When CdTe (F-43m) at ambient pressure is measured, the hole mass is 0.63 m_e.
Q: What does GGA-PBEsol give for zinc-blende cadmium(II) telluride (space group F-43m, no. 216) (at 4 GPa)?
A: The hole mass (harmonic mean over directions) is 0.159 m_e.

Q: What does GGA-PBE give for ordered Sc0.5Al0.5N (space group R3m, no. 160) ([1-100] axis strained uniaxially by +1%) (remark: doubtful)?
A: The hole mass (harmonic mean over directions) is 2.179 m_e.

Q: What does PBE+D3(BJ) give for AlB2N3 (space group I-4m2, no. 119) ((001) in-plane biaxial strain of +0.8%) (remark: doubtful)?
A: The hole mass (harmonic mean over directions) is 0.810 m_e.

Q: What does GLLB-SC give for ordered ZnS0.5Te0.5 (space group R3m, no. 160)?
A: The hole mass (harmonic mean over directions) is 0.253 m_e.

Q: What does revPBE give for ordered Mg0.5Hg0.5S (space group P-4m2, no. 115) ([001] axis strained uniaxially by -3%)?
A: The hole mass (harmonic mean over directions) is 0.397 m_e.

Task: estimate the mBJ result for CdZn2SSe2 (space group I-4m2, no. 119) (at the lattice parameters of MgZn2SSe2).
Answer: hole mass (harmonic mean over directions) 0.445 m_e

Task: estimate the GGA-PBEsol result for InGaAlP3 (space group Imm2, no. 44).
Answer: hole mass (harmonic mean over directions) 0.232 m_e, shear modulus (Hill average) 42.01 GPa, Young's modulus (Hill average) 107.0 GPa, Poisson's ratio (Hill average) 0.274 and Vickers hardness (empirical estimate) 6.343 GPa

Task: estimate the GGA-PBEsol result for SrAlGeH (space group P3m1, no. 156).
Answer: hole mass (harmonic mean over directions) 0.583 m_e, shear modulus (Hill average) 42.28 GPa, Young's modulus (Hill average) 100.1 GPa, elastic constant C11 145.1 GPa and elastic constant C12 38.87 GPa

As measured, unstrained GaP (zincblende, F-43m) has a hole mass of 0.5 m_e (300 K).
Task: estimate the r²SCAN result for zinc-blende gallium monophosphide (space group F-43m, no. 216) ((001) in-plane biaxial strain of -0.8%).
Answer: hole mass (harmonic mean over directions) 0.229 m_e, energy relative to the unstrained cell 1.237 meV/atom and mean in-plane stress, positive in tension -1.244 GPa

Q: What does PBE+D3(BJ) give for Li4HCl3 (space group Pm-3m, no. 221)?
A: The hole mass (harmonic mean over directions) is 1.532 m_e.

Measurements on unstrained InP (zincblende, F-43m) find a hole mass of 0.6 m_e.
Q: What does revPBE give for ZB indium monophosphide ([001] axis strained uniaxially by -0.75%)?
A: The hole mass (harmonic mean over directions) is 0.084 m_e, the energy relative to the unstrained cell is 0.256 meV/atom and the uniaxial stress, positive in tension is -0.398 GPa.

Q: What does r²SCAN give for elpasolite caesium silver antimony chloride ((111) in-plane biaxial strain of +1.2%)?
A: The hole mass (harmonic mean over directions) is 0.415 m_e, the energy relative to the unstrained cell is 0.890 meV/atom and the mean in-plane stress, positive in tension is 0.468 GPa.